First-principles data

With rev-vdW-DF2, we obtain for the band of the rock of NH2 bonded to Si (mixed with the twist of NH2 bonded to Hf and Si; the higher in wavenumber of 2 such; one mode per cell) at the reacting site after the step N-H* + N-Hf(NH2)3* → (N)2Hf(NH2)2* + NH3 (earlier: HfCl4 binds at N-H and loses Cl as HCl, then NH3 replaces the grafted group's Cl with NH2, releasing HCl (three times)) on β-phase Si3N4 (0001) surface with areal densities of 6.0 NH2/nm² and 6.0 NH/nm² (cell covering 1.5 square nanometres) (remark: not checked against measurements; the product may have lower forms) an absolute IR intensity A per cell (E-field perpendicular to the surface) of 0.5 km/mol.
With r²SCAN+rVV10, we obtain for a neutral Sb atom on N's site in clean AlN(000-1)-(2×2) with Al adatoms (cell cross-section 1.00 nm² parallel to the surface) (remark: includes a rearrangement of the surface) a mean length of the Sb atom's bonds to the host (in the top atomic layer (a site that bears an adatom)) of 2.74 Å, a mean antimony–host bond length at a threefold site in the top atomic layer of 2.75 angstrom and a mean Sb–host bond distance with Sb in the 3rd atomic layer of 2.45 angstrom.
Calculations on grain-boundary diffusion of Sn along the (10-11)[1-210] symmetric tilt boundary of hcp Ru with DFT-r2SCAN (remark: this method missed its lab check) yield an E_a along [1-210], with any defect formation energy included of 3.46 eV, an E_a along [10-1-2], with any defect formation energy included of 4.15 eV, an activation energy in the easiest direction minus the bulk value of -1.32 eV and a ΔQ + E_seg for the direction of lowest activation energy, with ΔQ = Q_gb − Q_bulk of -1.55 eV.
Calculations on substitutional bismuth paired with substitutional sulfur in Si-I (spin state with total moment 0 μB for defect charge +1 and 1 μB for defect charge 0) with HISS (remark: it has rearranged away from the named sites; such values missed their lab check) yield a photoluminescence linewidth at 0 K for recombination of a valence-band hole with the defect in charge state 0 of 0.08 eV.
With PBEsol on HSE06 geometries, we obtain for a Si dangling bond (backed by one Ge, one O and one Si) with added F (charge 0; 0.2 Å into the Si0.75Ge0.25 from the Si0.75Ge0.25/SiO2 interface at the channel's upper face; nearest its centre are F at 0.8 Å, Si at 0.8 Å and O at 2.1 Å) in a stack of HfO2/SiO2 on Si0.75Ge0.25(001) strained to Si (remark: atoms' shifts narrowly missed their lab check; one small model of the interface; the alloy is an ordered stand-in) an initial-state O 1s binding energy shift due to the defect, for a single atom 3.9 Å from the defect centre of -0.05 eV, an initial-state Si 2p binding energy shift due to the defect, for a single atom 3.9 Å from the defect centre of -0.03 eV, an average initial-state Ge 2p BE shift due to the defect for 2 atoms 4.3 Å from its center of 0.03 eV and an initial-state Si 2p binding energy shift due to the defect, for a single atom 4.4 Å from the defect centre of -0.03 eV.
With r²SCAN molecular dynamics, we obtain for a primary N recoil in BN (hexagonal BN structure, bonded to 3 B, 192-atom cell at 0 K, at r2SCAN+rVV10's lattice, kicked about 3° off [0001], 88° from pointing at a bonded neighbour, on a line that passes 0.2 Å from the B atom 3.2 Å ahead, one trajectory after a recoil of 32.6 eV) a potential energy relative to the perfect crystal at 25.64 fs of 19.91 eV, a potential energy relative to the perfect crystal at 39.73 fs of 20.88 eV, a potential energy relative to the perfect crystal at 58.74 fs of 23.01 eV, a potential energy relative to the perfect crystal at 87.69 fs of 20.46 eV, a potential energy relative to the perfect crystal at 132.08 fs of 18.94 eV and a potential energy relative to the perfect crystal at 195.69 fs of 17.93 eV.
Calculations on the gas-phase proton-transfer reaction Hf(NH2)3F + NH3 → Hf(NH2)4 + HF with collision-limit rate theory on ωB97M-V//ωB97X-D3(BJ) (remark: this method missed its lab check on rates; no saddle was found, and the real rate may be far lower) yield a base-10 logarithm of an upper bound on the probability of reaction per collision (100 °C, high-pressure limit) of -17.2, a base-10 logarithm of an upper bound on the probability of reaction per collision (200 °C, high-pressure limit) of -13.6, a base-10 logarithm of an upper bound on the probability of reaction per collision (300 °C, high-pressure limit) of -11.2 and a base-10 logarithm of an upper bound on the probability of reaction per collision (400 °C, high-pressure limit) of -9.5.
With PBEsol on HSE06 geometries, we obtain for a bromine-on-oxygen substitution in bixbyite In2O3 [Ia-3] (charge +2, spin 1/2, about C1 symmetry, nucleus: In with 6 O at 2.13 to 2.28 Å, 2.28 Å from the atom with the most spin) (remark: the isotropic part lacks core polarization) a Fermi contact hyperfine parameter a of ¹¹⁵In of -56.4 MHz and a ¹¹⁵In anisotropic HF coupling A_aniso (A∥ = A_iso + 2A_aniso) of -1.59 MHz.
With r²SCAN with half a core hole, we obtain for an O atom (neighbours Zn at 1.91 Å (which has 4 O), Zn at 1.97 Å (4 O), Zn at 2.02 Å (4 O), In at 2.25 Å (6 O)) in amorphous In-Zn-O with In:Zn = 1:5 (defect-free, melt-quenched sample 1, broadened by 1 eV, energy scale aligned to the experimental peak of ZnO) (remark: such values missed their lab check; a learned potential made the glass) a leading-edge position of the O K-edge XAS at σ_abs = 0.25 Mb of 532.02 eV, a center of gravity of the O K-edge absorption from 528 to 548 eV of 538.76 eV, an O K-edge XAS peak position (1st of 4 peaks) of 534.2 eV, an energy of the 2nd of 4 maxima in the oxygen K-edge X-ray absorption spectrum of 537.1 eV, an oxygen K-edge NEXAFS peak position (3rd peak out of 4) of 539.5 eV and an O K-edge XANES peak energy (peak 4 of 4) of 546.8 eV.
Calculations on (3,3-dimethyl-1-butyne)dicobalt hexacarbonyl on the bare Al(111) surface (coverage 0.91 per nm², reacted: 2 of its O on 2 Al, 2 of its Co on 1 Al, 2 of its C on 1 Al, rearranged, and in the adsorbate 1 C-C bond formed, and in the surface 6 Al-Al bonds opened) with rev-vdW-DF2 (remark: the same calculation in r2SCAN+rVV10 missed its lab check; other products may be lower) yield an energy change on reactive adsorption of the gas-phase molecule (negative if exothermic) of -2.04 eV.
With DFT-r2SCAN, we obtain for an extra F atom in amorphous W4N (in one cell, at the highest saddle of the easiest endless path, with nearby atoms W 2.05, W 2.07, W 2.50 Å away) (remark: a learned potential made the glass) a ν_imag of F, frozen host, lowest of three modes of 131 cm^-1, an intermediate of the three vibrational eigenfrequencies of the F atom in a static host of 264 cm^-1 and a highest of the three F vibrational frequencies with host atoms fixed of 552 cm^-1.
With LAK on r²SCAN geometries, we obtain for monoclinic β-Ga2O3 (C2/m) with 8.33% of the Ga atoms replaced by W (3.2×10²¹ cm⁻³) (periodic neutral impurity centers of C_1h symmetry, 6 O in the first coordination shell, pristine r2SCAN lattice vectors, non-SOC calculation) (remark: not checked against measurements) a calculated centroid of the majority-spin W d-derived in-gap level, measured from the valence band maximum of 3.38 eV, a calculated E_d,min − E_V for the majority-spin W d level in the gap of 2.93 eV, a calculated upper edge of the majority-spin W d in-gap level relative to the VBM of 3.64 eV, a filling of the majority-spin tungsten d level in the gap of 100 % and a fraction on W of the majority-spin W d level in the gap of 79 %.